Calculated properties

compound & system & functional & result \\
\hline
intermediate IM2 in the Ta-O bond-breaking reaction of HF$_2$⁻(aq) with the Ta$_2$O$_5$ model cluster TaO(OH)$_2$-OTaO(OH)$_2$ & 2 further explicit waters, etchant at 1 mol/L, a path on which the metal first binds the new group; at this point: with the bond whole and a new group other than water on the metal & B3LYP-D4/C-PCM & Ta–O(leaving group) distance 1.896 Å \\
gas-phase protolysis TaH2(CH3O)Cp2 + CH3OH → TaH(CH3O)2Cp2 + H2 & - & ωB97X-D3(BJ) & interatomic distance R(Ta-O) of the newly created bond in the first product 1.99 Å; BO_Mayer(Ta–O) of the new bond in product 1 0.96; q$_{Hirshfeld}$(Ta) in product 1 0.55 e; interatomic distance for the second product's new H-H bond 0.76 Å; Mayer bond order of the new H-H bond in the second product 1.00 \\
third intermediate in the aqueous cleavage of the Ta-O bond of TaO(OH)2-OTaO(OH)2 (a cluster model of Ta2O5) by HO2⁻ (keeping its O-O bond) & 3 further explicit waters, etchant at 1 mol/L, a path on which the metal first binds the new group; at this point: with the bond whole and a new group other than water on the metal & B3LYP-D4/C-PCM & Ta–O(leaving group) distance 1.934 Å \\
the product complex of the gas-phase ligand exchange Ta(CH3O)5 + Al(CH3)3 → Ta(CH3O)4(CH3) + Al(CH3O)(CH3)2 & singlet & ωB97X-D3(BJ) & scissile Ta–O bond distance 2.16 Å; Ta-O Mayer bond order (bond broken by the reaction) 0.47; scissile Al–C bond distance 4.66 Å; Al-C Mayer bond order (bond broken by the reaction) 0.00; Ta–C distance (bond formed in the reaction) 2.19 Å; Mayer bond order (MBO) of the Ta–C bond created during the reaction 1.07 \\